Simulation summary

When neutral antisite S on the Mo sublattice (S(Mo)) in NbMo2SnS8 (P-6m2) (36-atom cell) is calculated with PBE, the electronic density of states near the Fermi level (within about 0.4 eV) is 0.338 states/eV per atom.